Calculated properties

PBE+D3(BJ) run on CuPt-ordered GaAlAs2 (R3m) (remark: doubtful: it includes the strain energy of another functional's geometry) finished: E_f = -0.36 eV per atom
DFT-PBEsol run on SnO2 (P3221), (0001) surface, 8.3 Å film finished: E_surf = 0.54 J m⁻²
rev-vdW-DF2 run on ordered Sn₀.₅Ge₀.₅Se₀.₅Te₀.₅ (Pmn2₁), (010) biaxial strain ε_∥ = -3%, ordered-cell indexing finished: cell parameter a = 4.076 Å, length of lattice vector b = 12.01 Å, c = 4.337 Å
vdW-DF-cx run on ordered Sn₀.₃Ge₀.₆Si₀.₁ (Cm), neutral Li at an interstitial site, supercell size: 30 atoms finished: calculated E_LUMO − E_HOMO = 0.000 eV